DFT results

When Sn-site Ge (Ge_Sn) in K₂TaSnO₆ (No. 225) (substitution level 1/4) is calculated with HSE06, the substitution energy is 0.68 eV.

When Al-site Mo (Mo_Al) (next to 3 C) in Al₆C₃N₂ (No. 166) (substitution level 1/18) is calculated with r2SCAN (remark: doubtful), the substitution energy is 3.04 eV.

We ran HSE06 on Ga-site Si (Si_Ga) (site 1 of 3) in Ga₃AlN₃P (No. 6) (substitution level 1/12) (remark: doubtful: it includes the strain energy of another functional's geometry) and found that its substitution energy is 0.79 eV.

When Si-site Zn (Zn_Si) in FeSi-type RuSi (No. 198) (substitution level 1/16) is calculated with WC (remark: doubtful: it includes the strain energy of another functional's geometry), the substitution energy is 1.45 eV.